First-principles data

LDA predicts that In<sub>2</sub>GaTe<sub>2</sub>Se [P-3m1, trigonal] ((11-20) plane strained biaxially by +3%) (remark: doubtful) has an average DOS within approximately ±0.2 eV of the Fermi level of 0.414 states/eV per atom. HSE06 predicts that TaIr<sub>2</sub>Ni [P4/mmm, tetragonal] has a ΔE<sub>f</sub> of -0.61 eV atom⁻¹. r²SCAN-L gives Pt<sub>2</sub>CdCu [P4mm, tetragonal] an average DOS within approximately ±0.2 eV of the Fermi level of 0.482 states/eV per atom and an average Fermi velocity of 6.826 10⁵ m/s. HSE06 gives Cu<sub>2</sub>MnSnSSe<sub>3</sub> [Cm, monoclinic] a ΔE<sub>f</sub> of -0.59 eV atom⁻¹. BEEF-vdW predicts that SrMgInZn [R3m] has a ΔE<sub>f</sub> of -0.21 eV atom⁻¹. HISS+SOC predicts that Rb3AlGa2Bi3H3 [R3] has an energy of mixing ΔE<sub>mix</sub> (reference states: RbGaBiH and RbAlBiH, both in space group P3m1) of 2.962 meV atom⁻¹. PBEsol gives KTl2NbSe4 [I-42m] a static dielectric constant κ of 16.7. MS-B86bl gives ordered WNi<sub>3</sub>Mg<sub>1.5</sub>Zn<sub>0.5</sub> [I4mm, tetragonal] an atomic volume of 13.1 Å³/atom. r2SCAN predicts that BeZnGe<sub>2</sub>N<sub>4</sub> [I-4, tetragonal] has a unit cell dimension a of 4.357 Å, a lattice parameter c of 8.660 Å, a crystal density of 5.568 g/cm^3 and an average nearest-neighbor distance of 1.845 Å. SevenNet-0 (machine-learned potential) predicts that Pt<sub>7</sub>Ni<sub>2</sub> [P-31m, trigonal] (remark: without LO-TO splitting) has a top zone-centre optical mode of 207 1/cm. r2SCAN predicts that RbTlTe [R3m, rhombohedral] has a hole effective mass (harmonic mean over directions) of 0.754 m_e. PBEsol gives RbLiTeBr<sub>6</sub> [P312, trigonal] a softest optical mode frequency at q = 0 (negative if unstable) of 27.28 1/cm, a mean electronic dielectric constant ε<sub>∞</sub> of 3.713, a n<sub>∞</sub> (orientational average) of 1.927 and a birefringence (n<sub>e</sub> − n<sub>o</sub>) of -0.233.